| Crystal | Symmetry | Case | Method | Result |
|---|---|---|---|---|
| N3ScW | R3c | Na_i center | r2SCAN | change in cell volume induced by one extra sodium atom 15.9 Å³; Na-induced change in net cell magnetic moment (one atom added) 0.00 Bohr magnetons |
| HfK4O4 | P-1 | - | HSE06 | calculated min. direct gap 4.42 eV; calculated E_gap with SO coupling 4.36 eV |